First-principles data

DFT-r2SCAN predicts that ScAlCO [R-3m] has a r2SCAN high-frequency relative permittivity of 7.83.

the study of a defect (r2SCAN+rVV10, against HSE06's band edges, with one trapped carrier's self-interaction removed) predicts that a boron substitutional on carbon in KC3O4N3 [C2/c] has a defect formation energy for a midgap Fermi level, minimized over the allowed atomic chemical potentials of -0.02 eV.

DFT-r2SCAN gives WMo [Fd-3m] a r2SCAN square-wire resistivity ρ (w = 8 nm, T = 300 K) of 18.0 uOhm cm.

DFT-r2SCAN predicts that Nd5AsSe5 [C2/m] (remark: 4f moments left out) has a net spin moment of 0.00 μ_B/atom.

DFT-r2SCAN gives a (111)-oriented surface of Hf3SnO8 [P2] a surface energy per unit area of 1.46 J/m2.

r2SCAN+rVV10 gives Ni2MnTe3 [P2_1/m] an energy of exfoliation of 26.0 meV/Å^2.

DFT-r2SCAN predicts that Dy13Tl2 [C2/m] has a crystallographic density Dx of 9.33 g/cm³ and a DOS(EF) of 1.08 per eV per atom.

DFT-r2SCAN gives Hf3MnCo8 [R3m] a largest atomic magnetic moment of 3.78 Bohr magnetons, a μ_0M_s of 0.98 T, a magnitude of the spin polarisation P at the Fermi energy of 50 % and an energy of the lowest non-ferromagnetic order relative to the ferromagnetic state of 25 meV per magnetic atom.

r2SCAN+rVV10 gives SnSb2Te4 [R-3m] a surface V_Te formation energy of 1.68 eV.

r2SCAN+rVV10 predicts that a (110)-oriented surface of HfTi2O6 [Pbcn] has a valence band maximum below the vacuum level of 7.60 eV.

DFT-PBEsol predicts that a (311)-oriented surface of Ta3Cr3N [Fd-3m] (spin-paired calculation) has a surface energy per unit area of 3.44 J/m2.

r2SCAN+rVV10 predicts that Ta2PdSe5 [Cmcm] has a net spin moment of 0.00 μ_B/atom.

r2SCAN+U gives CaSn(BO3)2 [R-3] a lowest energy change on exchanging the positions of two dissimilar atoms of 2.81 eV.

DFT-r2SCAN predicts that LiPd7As2 [I4/mmm] has an E_form of -0.37 eV atom⁻¹.

r2SCAN+U gives Nd8Cr7RuO24 [P-1] a shear modulus of 88 GPa and a Young's modulus of 228 GPa.

r2SCAN0 predicts that Sr23YZr4O32 [Cmmm] has a volume of 17.1 Å³/atom.